Simulation summary

CuPdZr₂ (space group #123) by DFT (r2SCAN) -> ε_1 at 633 nm -7.5, imaginary permittivity ε″ at 633 nm 14